r²SCAN gives BaRhO6I (P312) (+6.75% shear strain between [11-20] and [0001]) a lowest zone-center optical phonon frequency (negative if imaginary) of 58.67 cm^-1, an average high-frequency dielectric constant of 4.324 and a n∞ (orientational average) of 2.079.

HSE06 gives KSeO2F (P21/m) a lowest zone-center optical phonon frequency (negative if imaginary) of 43.74 cm^-1.

LDA gives Mn2N (P63/mmc) (at 2 GPa) a lowest zone-center optical phonon frequency (negative if imaginary) of 175.3 cm^-1.

PBEsol gives Ga3Al2P2Sb3 (R3m) a lowest zone-center optical phonon frequency (negative if imaginary) of 34.86 cm^-1.